Computed values

Cl impurity in a Σ7 [-111](321) symmetric tilt boundary of BCC Mo, with 1.08 solute atoms per square nanometre by r2SCAN meta-GGA (remark: this method missed its lab check) -> energy change on moving the solute from its most stable bulk Mo site to the most stable segregation site (negative if bound) -2.21 eV